Calculated properties

Within HISS, the (0001) surface of Ag6Al (space group R-3) (7.0 Å film) is found to have a workfunction of 4.6 eV.
The (111) facet of Sc6Ga2N (space group Fm-3m) (slab thickness = 20.1 Å) was studied in DFT-r2SCAN, where its workfunction equals 3.8 eV.